r2SCAN gives Hf in P63/mmc (in tension along [10-10], other stresses relaxed) (remark: past the first instability in r2SCAN) a true stress in tension at 7.5% strain of 9.48 GPa, a true stress in tension at 10% strain of 11.1 GPa, a true stress in tension at 12.5% strain of 11.9 GPa, a true stress in tension at 15% strain of 12.7 GPa, a true stress in tension at 17.5% strain of 13.3 GPa and a true stress in tension at 20% strain of 13.8 GPa.
PBEsol predicts that Ir1 Si1 in No. 62 (MnP-type, b < a < c, uniaxial tension along [010], all other stress components relaxed) has a true stress in tension at 1% strain of 0.80 GPa, a true stress in tension at 2.5% strain of 1.47 GPa, a true stress in tension at 5% strain of 2.30 GPa, a true stress in tension at 7.5% strain of 3.44 GPa, a true stress in tension at 10% strain of 5.10 GPa and a true stress in tension at 12.5% strain of 7.22 GPa.
PBEsol predicts that Pt in Fm-3m (in tension along [100], other stresses relaxed) (remark: sensitive to the electronic smearing; past the first instability in r2SCAN) has a true stress in tension at 22.5% strain of 29.9 GPa, a true stress in tension at 25% strain of 31.1 GPa, a true stress in tension at 27.5% strain of 31.9 GPa, a true stress in tension at 30% strain of 32.3 GPa, a true stress in tension at 32.5% strain of 32.4 GPa and a true stress in tension at 35% strain of 32.2 GPa.
RPBE predicts that Ga1 N1 in No. 216 (stretched along [110], otherwise unconstrained) has a true stress in tension at 30% strain of 28.9 GPa and a true stress in tension at 32.5% strain of 28.5 GPa.
PBEsol predicts that Al1 Mo3 in No. 223 (Cr$_3$Si-type, uniaxial tension along [100], other stress components relaxed) (remark: past the first instability in r2SCAN) has a true stress in tension at 20% strain of 40.1 GPa, a true stress in tension at 22.5% strain of 40.9 GPa, a true stress in tension at 25% strain of 41.4 GPa, a true stress in tension at 27.5% strain of 41.6 GPa, a true stress in tension at 30% strain of 41.5 GPa and a true stress in tension at 32.5% strain of 41.0 GPa.
PBEsol gives an ordered alloy with Pb substituting for 1 of 16 Mo atoms in Mo in No. 229 (charge-neutral Mo$_{15}$Pb cell with Pm-3m symmetry, uniaxial tensile loading along [100], all other stress components relaxed to zero) a true stress in tension at 15% strain of 20.3 GPa.
RPBE predicts that N4 Si3 in No. 159 (α-Si$_3$N$_4$ prototype, [0001] tension, other five stress components relaxed) has a true stress in tension at 1% strain of 3.73 GPa, a true stress in tension at 2.5% strain of 9.06 GPa, a true stress in tension at 5% strain of 17.5 GPa, a true stress in tension at 7.5% strain of 25.1 GPa, a true stress in tension at 10% strain of 31.8 GPa and a true stress in tension at 12.5% strain of 37.7 GPa.
RPBE predicts that an ordered alloy with Zn on 1 of 16 Ge sites in Ge in Fd-3m (neutral Ge15Zn cell of symmetry F-43m, in tension along [111], other stresses relaxed) has a true stress in tension at 15% strain of 9.84 GPa, a true stress in tension at 17.5% strain of 10.2 GPa, a true stress in tension at 20% strain of 10.0 GPa and a true stress in tension at 22.5% strain of 9.72 GPa.